Computed values

| compound | space group | system | method | a [angstrom] | b-axis lattice constant [angstrom] | c-axis lattice parameter [angstrom] | average distance from the dopant site to its 4 nearest neighbors [angstrom] | ΔV_atom/V_atom [%] |
|---|---|---|---|---|---|---|---|---|
| CdZn3S3Te | Cm | substitutional P on the S site (site 3 of 3), 1 in every 12 substituted | r2SCAN | 15.10 | 3.886 | 7.034 | 2.315 | -0.549 |